Calculated properties

Compound & Space group & Case & Theory & Remark & Result \\
\hline
ThCoZn₄ intermetallic & Cmcm & - & PET-OMat-S (machine-learned potential) & without LO-TO splitting & highest zone-center phonon frequency 239 cm⁻¹ \\
AsGaSe₂Te & Cm & - & LDA & doubtful: it includes the strain energy of another functional's geometry & formation energy -0.21 eV per atom \\
tungsten hafnium telluride WHfTe₄ & - & isolated sheet, both in-plane lattice constants changed by +0.5% & GGA-PBE & without LO-TO splitting & highest zone-center phonon frequency 200 cm⁻¹ \\
iron palladium boride FePd₃B₄ & Pm & - & GGA-PBEsol & - & density 9.078 g/cm³; mean distance to the nearest neighbour 1.996 Å; lattice constant a 4.190 Å; lattice constant b 3.077 Å; lattice constant c 6.168 Å; β of the conventional cell 105.8 ° \\